With rev-vdW-DF2, we obtain for SiCl2SiCl3 surface species on a CoSi2(111) slab with silicon termination a shortest adsorbate-to-substrate Si–Co bond distance of 2.30 Å, a shortest Si-Si bond length at the adsorbate/surface interface of 2.88 Å, a longest chlorine-silicon bond length in the adsorbate of 2.13 Å and an intra-adsorbate Si–Si bond length of 2.38 Å.